First-principles data

| crystal | space group | functional | magnetic moment [μB/atom] |
|---|---|---|---|
| triclinic SbPS4 | P-1 | r²SCAN+rVV10 | 0.00 |
| orthorhombic Ba2TeCl2 | Pnma | r²SCAN | 0.00 |
| CaCd2Sb2 | P-3m1 | r²SCAN+rVV10 | 0.00 |
| cubic Ni5CoS8 | F-43m | r²SCAN | 0.04 |
| ZrCoGe2 | Pbam | r²SCAN | 0.00 |
| orthorhombic CsLuCdTe3 | Cmcm | HSE06 | 0.00 |
| hexagonal Zr2Fe3Ge | P63/mmc | r²SCAN | 0.76 |
| WC-type NbN | P-6m2 | r²SCAN | 0.00 |